When wurtzite-stannite Cu2ZnSiS4 (-0.75% uniaxial strain along [001]) is calculated with PBEsol, the onset of the high-absorption region (α ≥ 10/μm) is 2.842 eV, the reflectivity at 589 nm is 27.30 %, the index of refraction n for 589 nm light is 3.184, the extinction coefficient at 589 nm is 0.108, the index of refraction n for 193 nm light is 2.480 and the extinction coefficient at 193 nm is 1.812. We ran GW (G0W0@HSE06) on AgInTe2 (#26) and found that its onset of the high-absorption region (α ≥ 10/μm) is 2.204 eV, its reflectivity at 589 nm is 27.84 %, its index of refraction n for 589 nm light is 3.175, its extinction coefficient at 589 nm is 0.411, its index of refraction n for 193 nm light is 1.528 and its extinction coefficient at 193 nm is 2.209. When AgInTe2 (chalcopyrite, I-42d) is measured, the refractive index is 3.4.